Calculated properties

## bixbyite In2O3 in Ia-3, vacancy of In next to interstitial H, charge -2, C1 symmetry
PBEsol at r2SCAN's lattice results
d(H–O) at the defect: 1.016 angstrom
d(H···O) from the defect H to the closest acceptor it faces: 1.798 angstrom